Calculated properties

| Formula | Space group | Method | Result |
|---|---|---|---|
| chromium cobalt arsenide (CrCo₃As₄) | Pm, monoclinic | r²SCAN | largest spin moment within a sphere 2.62 μB |
| LiNiCo2F8 | Cmmm | r2SCAN+U | calculated whole band gap of the insulating spin 5.18 eV |
| sodium silver fluoride (NaAg₃F₆) | Amm2, orthorhombic | r2SCAN with spin–orbit coupling | magnetic anisotropy energy 0.31 meV per magnetic atom |
| Y₂ScPdGa₃Ge₂ | Amm2, orthorhombic | r²SCAN | colour CIELAB (L*) 77; colour CIELAB (a*) 3; colour CIELAB (b*) -4; colour CIELAB (C*) 5 |
| Zr2NbRu5B2 | P4/mbm | r²SCAN | electrons per atom (filled shells, B 2p) 2.4; band centre from the Fermi level (filled shells, B 2p) -4.05 eV |
| Sr-Pt-Au-Bi compound Sr₂Pt₃AuBi₄ | P-4m2, tetragonal | r2SCAN+rVV10 | width of hyperbolic range 0.00 eV; mean interband ε2 from 800 to 2500 nm 33 |
| Ag4IBrCl2 | I-4 | r2SCAN+rVV10 | mean electron effective mass 0.27 electron masses |
| La₈NSe₄S₃ | R-3m, rhombohedral | r2SCAN+rVV10 | formation energy -2.2 eV per atom |
| scandium molybdenum boride (ScMoB₂) | Amm2, orthorhombic | r²SCAN | states at the Fermi level per eV per atom of its element (Sc 3d) 0.38; states at the Fermi level per eV per atom of its element (Mo 4d) 0.82; states at the Fermi level per eV per atom of its element (B 2p) 0.084 |
| triiron aluminide | R-3m, rhombohedral | r²SCAN | field gradient Vzz (Fe) 5.60 ×10²¹ V/m²; field gradient's asymmetry (Fe) 0.22; field gradient Vzz (Al) 1.06 ×10²¹ V/m²; field gradient's asymmetry (Al) 0.00; quadrupole coupling size (Al) 3.77 MHz; highest NQR line (Al) 1.13 MHz |
| CsHg2MnBr8 | P-1 | HSE | sizes of the largest moments within atomic spheres (Mn) 3.94 μB |
| C14H10Br2Cu2N4 | P21/c | r2SCAN+rVV10 shifted to the HSE06 gap | refractive index at 589 nm (at 12° from a) 2.06; refractive index at 589 nm (along b) 3.04; refractive index at 589 nm (at 39° from c) 3.49 |
| iron uranium iodide (FeUI₆) | C2/m, monoclinic | r2SCAN+U+rVV10 | energy above hull 0.0 meV/atom; density 5.49 g/cm³; formation energy with spin-orbit coupling -0.819 eV/atom |
| La6Ga11NbO28 | C2 | r²SCAN | electrons per atom (filled shells, La 5d) 1.1; band centre from the valence band top (filled shells, La 5d) -2.25 eV; electrons per atom (filled shells, La 4f) 0.2; band centre from the valence band top (filled shells, La 4f) -1.45 eV; electrons per atom (filled shells, Ga 4s) 0.5; band centre from the valence band top (filled shells, Ga 4s) -5.08 eV |
| potassium nickel oxide (K₃NiO₂) | P4₂/mnm, tetragonal | r²SCAN | electron mass (in the ab plane) 5.2 m_e; electron mass (along c) 13 m_e |
| Ta-W-Mo compound TaWMo₂ | Imm2, orthorhombic | r²SCAN | states at the Fermi level 0.39 per eV per atom |